clean Si(001)-2×1 capped by two atomic layers of Ge, neutral N atom on Si's site, surface cell area 2.36 nm²
functional: RPBE//r2SCAN+rVV10
remark: r2SCAN+rVV10 missed its lab check; includes a rearrangement of the surface; the dopant has lost some of that site's bonds
segregation energy from the ninth atomic layer to the third atomic layer (between the dimer rows) (negative if favourable): -0.19 eV